MoReSe4 (Cm), sheet, 1 layer
functional: rev-vdW-DF2
average DOS within approximately ±0.2 eV of the Fermi level: 0.428 states/eV per atom

rock-salt NZr(110) slab (Fm-3m), 8.1 Å film
functional: PBEsol
average DOS within approximately ±0.2 eV of the Fermi level: 0.534 states/eV per atom